Computed values

compound	symmetry	method	remark	result
Y3PS6	Cmc21	r2SCAN shifted to the HSE06 gap	-	RI at 589 nm (along a) 2.67; n_b(589 nm) 2.68; index of refraction along c at a wavelength of 589 nm 2.67
GaPdPr	#62	r²SCAN	-	average atomic basin volume of praseodymium from Bader analysis 21.0 Å3; average atomic basin volume of palladium from Bader analysis 23.7 Å3; average atomic basin volume of gallium from Bader analysis 19.0 Å3
L21 Pd2SnTm	-	r²SCAN	-	real dielectric function ε_1(633 nm) -7.2; imaginary part of the dielectric function at 633 nm 15
BiCu2O2PrSe2	#99	HSE	4f levels left out	theoretical minimum direct band gap 1.17 eV
Cd2(C4O4)(OH)2	#61	r2SCAN+rVV10	-	electron effective mass m_n* (density of states) 0.56 mₑ; effective conduction band density of states (300 K) 1.1e+19 per cm³; energy separation to the next conduction band 0.14 eV; effective hole mass 8.2 mₑ; valence band DOS mass 11 mₑ; effective density of states in the valence band at 300 K 8.9e+20 per cm³
CaIr2NbV	#119	r²SCAN	-	DOS(E_F) 0.62 per eV per atom
PPd2Sn	#62	r²SCAN	-	hyperbolic spectral bandwidth Δ(ħω) 0.00 eV; ⟨ε_2^inter⟩ (800–2500 nm) 39
Ga2GeIn2	#127	r²SCAN	-	5s-projected local density of states at the Fermi level per eV per indium atom 0.11; 5p-projected local density of states at the Fermi level per eV per indium atom 0.23; 4s-projected local density of states at the Fermi level per eV per gallium atom 0.087; 4p-projected local density of states at the Fermi level per eV per gallium atom 0.26; 4s-projected local density of states at the Fermi level per eV per germanium atom 0.066; 4p-projected local density of states at the Fermi level per eV per germanium atom 0.35
BaPtIn2Ge	I4mm	r²SCAN	-	per-atom electron population of the occupied In(5p) states 2.1; normalized first moment of the occupied In 5p projected density of states about E_F -3.31 eV; per-atom electron population of the occupied Ge(4s) states 1.5; normalized first moment of the occupied Ge 4s projected density of states about E_F -8.25 eV; per-atom electron population of the occupied Ge(4p) states 3.1; normalized first moment of the occupied Ge 4p projected density of states about E_F -2.60 eV
BiSn2Te	#141	r2SCAN+rVV10	-	EFG V_zz (Sn) 11.2 ×10²¹ V/m²; asymmetry parameter of the electric field gradient at Sn 0.97; EFG V_zz (Bi) -17.3 ×10²¹ V/m²; asymmetry parameter of the electric field gradient at Bi 0.00; Bi quadrupolar coupling constant C_Q (absolute value) 177 MHz; highest NQR transition frequency for Bi 29.5 MHz
RuSe2 (ruthenium diselenide)	#205	r²SCAN	-	B/G 1.44; speed of sound (longitudinal) 5.96 km s⁻¹; shear sound velocity 3.58 km s⁻¹; average acoustic velocity 3.96 km s⁻¹; characteristic Debye temperature Θ 452 K; minimum lattice thermal conductivity κ_min 1.1 W/m-K
Ag3Br2Cl6Ta	#12	r2SCAN+rVV10	-	m* of holes at 8° from the normal to (100) 0.58 mₑ; b-axis hole mass m_h,b 1.7 mₑ; m_h at 8° to [001] 2.9 mₑ
Al3Ca2Zn5	#72	r²SCAN	-	absorptive part of the interband relative permittivity at 0.5 eV 51; absorptive part of the interband relative permittivity at 0.75 eV 26; absorptive part of the interband relative permittivity at 1 eV 19; absorptive part of the interband relative permittivity at 1.25 eV 16; absorptive part of the interband relative permittivity at 1.5 eV 18; absorptive part of the interband relative permittivity at 2 eV 14
Au2PtZn	#99	r²SCAN	-	density of states at the Fermi level with spin-orbit coupling 0.29 per eV per atom
I4ScTl	#12	r2SCAN+rVV10	-	per-atom electron population of the occupied Tl(6s) states 2.0; occupied Tl 6s band center relative to the valence band maximum -4.33 eV; per-atom electron population of the occupied Tl(6p) states 1.0; per-atom electron population of the occupied Sc(3d) states 1.6; per-atom electron population of the occupied I(5p) states 5.3; occupied I 5p band center relative to the valence band maximum -2.15 eV
Sr(ClO4)2·4H2O	#2	r2SCAN+rVV10	-	electron effective mass at 7° from the c axis 0.53 mₑ; electron effective mass along an axis tilted 5 degrees from [1−10] 0.58 mₑ; electron effective mass along an axis tilted 13 degrees from [110] 0.61 mₑ